[TASK] Si substituting for C close to the interface of SiO2 with the polar 4H-SiC surfaces, C-terminated (000-1) 4H-SiC/SiO2 interface 2, site 3.0 Å from it on the 4H-SiC side, bonded to 4 Si (remark: one site in one model; one charge is only metastable; includes a wider rearrangement of the stack; the same calculation in HSE06 missed its lab check): ε(+2/+1) − E_VBM, 4H-SiC = -0.35 eV